Calculated properties

Ge_Mo defect at a depth of 4.6 Å in Mo/Si-terminated tetragonal MoSi2(110); rev-vdW-DF2; height of the germanium atom over the uppermost atoms of the pristine surface: -4.06 Å; displacement Δr of Ge from its nominal lattice site: 0.50 Å; shortest Ge–Si distance: 2.55 Å; shortest Ge–Mo distance: 2.86 Å; net Bader charge of Ge: -0.10 e; largest atomic displacement in the host lattice: 0.35 Å